DFT results

With WC, we obtain for NbCuNi6 [Cmmm] an electronic density of states near the Fermi level (within about 0.4 eV) of 1.236 states/eV per atom.